Computed values

r2SCAN+rVV10 predicts that a single CuInP2S6-type layer of AgLaP2S6 (nonpolar reference, fully relaxed) (remark: not checked against measurements) has an energy difference from the polar phase of 105.24 meV per 10-atom cell.
DFT-LDA gives a single CuInP2S6-type layer of CuBiP2Se6 (without the polar distortion, lattice held at that of the polar form) (remark: not checked against measurements) an energy difference from the polar phase of 48.41 meV per 10-atom cell.
r2SCAN+rVV10 predicts that a single CuInP2S6-type layer of CuGaP2S6 (search in a 2×1 supercell, lowest structure kept, polar-phase lattice, SG P21) (remark: not checked against measurements; only roughly relaxed, and may have returned to the polar or another known form) has an energy difference from the polar phase of 14 meV per 10-atom cell, a magnitude of the electrostatic potential step across it of 0.00 V and a thickness t between the top and bottom planes of atoms of 4.31 Å.
GGA-PBEsol predicts that a CuInP2S6-type monolayer of CuLaP2Se6 (in a form with no polar shift, on the polar form's lattice) (remark: not checked against measurements) has an energy difference from the polar phase of 128.44 meV per 10-atom cell.